Formula  Symmetry  System  Method  Remark  Result
monoclinic Ba<sub>4</sub>Ce<sub>4</sub>O<sub>11</sub>(O<sub>2</sub>)  Pm, no. 6  -  r²SCAN  -  formation energy -3.3 eV per atom
HoCuZn2O4  P-3m1  (11-20) surface  r²SCAN  -  E<sub>surf</sub> 1.1 J/m2
orthorhombic MgIr<sub>3</sub>B<sub>4</sub>  Cmcm, no. 63  -  r²SCAN  -  mean atomic volume 11 Å³ per atom
rhombohedral KLa<sub>3</sub>Te<sub>4</sub>  R-3m, no. 166  (01-18) slab  r2SCAN+rVV10  -  E<sub>surf</sub> 0.5 J/m2
tetragonal Zr<sub>4</sub>Au<sub>2</sub>C<sub>3</sub>  P4/mmm, no. 123  -  r²SCAN  the magnetic order is undecided  maximum atomic magnetic moment μ<sub>max</sub> 0.40 μ_B; saturation magnetic polarisation J<sub>s</sub> 0.05 T; Fermi-level spin polarization magnitude 13 %; magnetic energy difference ΔE = E<sub>other</sub> − E<sub>FM</sub> (lowest-energy other order) 2 meV per magnetic atom
hexagonal Cu<sub>3</sub>Nb<sub>7</sub>O<sub>19</sub>  P6<sub>3</sub>/m, no. 176  (10-10) slab  r²SCAN  -  E<sub>surf</sub> 0.9 J/m2
tetragonal RbLa<sub>2</sub>Au<sub>4</sub>  I4/mmm, no. 139  (001) slab  r²SCAN  -  E<sub>surf</sub> 0.3 J/m2
rhombohedral Fe<sub>2</sub>(SeO<sub>4</sub>)<sub>3</sub>  R-3, no. 148  -  r2SCAN+U  -  mean atomic volume 14 Å³ per atom
Sc4TaN5  Immm  (105) surface  r2SCAN+rVV10  -  E<sub>surf</sub> 1.7 J/m2
tetragonal Ni<sub>3</sub>Pt<sub>2</sub>Ga<sub>10</sub>  I4/mmm, no. 139  -  r²SCAN  -  calculated energy gap 0.0 eV
SrZn4Te5  P213  -  r2SCAN+rVV10  -  net magnetic moment μ 0.0 Bohr magnetons per atom
Hf3C2Sb2  R-3m  -  r²SCAN  -  formation energy -0.8 eV per atom
monoclinic Sn<sub>2</sub>TeS  P2<sub>1</sub>/m, no. 11  (011) slab  r2SCAN+rVV10  -  E<sub>surf</sub> 0.4 J/m2
trigonal Ga<sub>2</sub>HfS<sub>4</sub>  P3m1, no. 156  -  r2SCAN+rVV10  -  formation energy -1.2 eV per atom
trigonal Tl<sub>2</sub>Ca(CN<sub>2</sub>)<sub>2</sub>  P-3m1, no. 164  -  HSE  -  calculated E<sub>g</sub> (direct) 3.05 eV
ErCo3Si2(121) slab  Imma  spin-unpolarized  r²SCAN  -  E<sub>surf</sub> 2.5 J/m2